F-terminated Si(100)-(2×1) (one F per dimer atom), O atom (bonded to C and Al, and to Si of the surface) of intact adsorbed AlMe2(OiPr), areal coverage of 0.85 per square nanometer | r²SCAN ΔSCF on r²SCAN+rVV10 geometries (remark: not checked against measurements; at best metastable, as a reacted form is lower) | shift in oxygen 1s binding energy from that of oxygen bonded to carbon and aluminum in dimethylaluminium isopropoxide vapour 2.08 eV | initial-state part of the O 1s shift (relative to O bonded to C and Al in gaseous AlMe2(OiPr)) 3.97 eV | final-state (screening) part of the O 1s shift (relative to O bonded to C and Al in gaseous AlMe2(OiPr)) -1.89 eV